ScVCu4Zn2 [P4/mmm] by DFT-r2SCAN -> per-atom electron population of the occupied Sc(3d) states 2.2, band center ε_3d − EF of occupied Sc states -2.35 eV, per-atom electron population of the occupied V(3d) states 4.2, band center ε_3d − EF of occupied V states -1.87 eV, per-atom electron population of the occupied Cu(3d) states 9.7, band center ε_3d − EF of occupied Cu states -3.49 eV
C7H4BrN [P21/c] by r2SCAN+rVV10 -> per-atom electron population of the occupied C(2p) states 2.8, C 2p-band center vs. VBM (occupied states) -4.32 eV, per-atom electron population of the occupied H(1s) states 0.7, H 1s-band center vs. VBM (occupied states) -5.22 eV, per-atom electron population of the occupied N(2p) states 3.5, N 2p-band center vs. VBM (occupied states) -2.82 eV
GaMn3Li2O8 [C2/m, #12] by r2SCAN+U -> per-atom electron population of the occupied O(2p) states 5.0, O 2p-band center vs. VBM (occupied states) -4.03 eV
BaAgSn2S6 [C2/c] by r2SCAN+rVV10 -> per-atom electron population of the occupied Sn(5p) states 1.9, per-atom electron population of the occupied S(3p) states 4.8, band center ε_3p − EF of occupied S states -2.61 eV